Simulation summary

Crystal, Space group, System, Theory, Remark, Result
rhombohedral Pb2HfSnO6, R3, -, MACE-MPA-0 (machine-learned potential), doubtful: it relaxed to a cell whose proportions differ from the given one's by over 8%, shear modulus (Hill average) 12.99 GPa; Young's modulus (Hill average) 34.28 GPa; elastic constant C11 122.2 GPa; elastic constant C12 43.51 GPa; elastic constant C13 10.89 GPa; elastic constant C33 20.45 GPa
BaMnSb, P4/nmm, -, HSE, not the ground state, lowest optical phonon at the zone centre (negative if imaginary) 62.39 cm⁻¹
orthorhombic RbLiI2, Immm, -, PET-OMat-S (machine-learned potential), -, energy of formation -1.46 eV per atom
orthorhombic Al5PAs2Sb2, Imm2, -, PET-OMat-S (machine-learned potential), -, bulk modulus 61 GPa
AuGaTe2, P1, -0.5% biaxial strain in the (001) plane, M08-SO, -, computed band gap 2.54 eV
Pd3In, Pm-3m, "+1.5% biaxial strain in the (111) plane, other dimensions held", MACE-MPA-0 (machine-learned potential), -, lowest optical phonon at the zone centre (negative if imaginary) 92.17 cm⁻¹
Ba2GaTaO6, Fm-3m, -, r²SCAN+D3(BJ), without LO-TO splitting, top optical phonon 799 cm⁻¹
trigonal Cu3Rh2Pt, P3m1, on the lattice of Ru3Rh2Pt, r²SCAN, -, "resistivity times mean free path, ρλ (mean over directions) 8.273 10⁻¹⁶ Ω m²; resistivity times mean free path, ρλ (in the basal plane) 7.065 10⁻¹⁶ Ω m²; resistivity times mean free path, ρλ (along c) 12.57 10⁻¹⁶ Ω m²"